Simulation summary

Formula  Space group  Case  Theory  Remark  Net spin moment of the cell [μB]  Largest spin moment on one atom [μB]
rhombohedral Ge4Si7C  R3, rhombohedral  neutral silicon vacancy (site 2 of 5), supercell of 24 atoms  DFT (PBEsol)  doubtful  0.327  0.059
rhombohedral Sr4Te3  R-3m, rhombohedral  neutral strontium vacancy (6-fold site), supercell of 28 atoms  r2SCAN+D3(BJ)  doubtful: the moment doesn't fit the electron count, so bands are partly filled on this k-mesh  1.786  0.071
ilmenite-type ZnSiO3  R-3, rhombohedral  gold atom occupying a silicon lattice site, substitution level 1/8  r2SCAN+D3(BJ)-ATM  -  1  0.368
rock-salt CaO  Fm-3m  Sc substituting for Ca, 1 in 16  DFT (PBEsol)  doubtful: the moment doesn't fit the electron count, so bands are partly filled on this k-mesh  0.778  0.110
rhombohedral Ag3NO3Se  R3c, rhombohedral  bromine atom occupying a selenium lattice site, substitution level 1/4  LAK  -  1  0.204
monoclinic W3MoSSe7  Pm, monoclinic  bismuth atom occupying a selenium lattice site (site 6 of 7), substitution level 1/14  DD-r2SCANH  doubtful  0.500  0.090
cubic K2LiCrF6  Fm-3m, cubic  barium atom occupying a potassium lattice site, substitution level 1/8  DFT (PBEsol)  -  13  3.002
rhombohedral In3Al2N5  R-3m, rhombohedral  neutral indium vacancy (site 1 of 2), supercell of 40 atoms  HSE06 hybrid DFT  doubtful  0.500  0.318
tetragonal CsRbNa2Se2  P4mm, tetragonal  neutral rubidium vacancy, supercell of 24 atoms  DFT-LDA  doubtful: the moment doesn't fit the electron count, so bands are partly filled on this k-mesh  0.817  0.223
monoclinic TaTe4  C2/c, monoclinic  manganese atom occupying a tantalum lattice site, substitution level 1/6  DFT (PBEsol)  doubtful: the moment doesn't fit the electron count, so bands are partly filled on this k-mesh  3.449  3.478
Ni2VPO7  Cm  Cr substituting for Ni, 1 in 6  r2SCAN+rVV10  -  14  2.521
rhombohedral Zn3Ga2Se6  R3, rhombohedral  neutral gallium vacancy (site 2 of 2), supercell of 44 atoms  r2SCAN+D4  doubtful: the moment doesn't fit the electron count, so bands are partly filled on this k-mesh  1.493  0.289
K3CaHP2O8  C2/m  Si substituting for P, 1 in 8  WC  -  0.995  0.223
tetragonal AgFeI4  I-4, tetragonal  selenium atom occupying an iodine lattice site, 12.5% Se substitution  r2SCANh  not the ground state  9  3.755
tetragonal RbScF2Cl2  P4/mmm, tetragonal  neutral chlorine vacancy, supercell of 24 atoms  r2SCAN meta-GGA  -  1  0.246
Na2AgTlF6  R3  neutral Tl interstitial, 30-atom cell  HSE06 hybrid DFT  doubtful  1  0.436